DFT results

r2SCAN meta-GGA run on CaBe2Ge2-type ThNi2P2 finished: modulus of elasticity in shear = 73 GPa, modulus of elasticity in tension = 191 GPa